Calculated properties

According to G0W0@r2SCAN, InPO3 (P21) has a computed band gap by G0W0 of 4.33 eV.

At the G0W0@r2SCAN level, LiTlBa2Mg4W2O8(PO4)4 (C2) shows a computed band gap by G0W0 of 4.15 eV.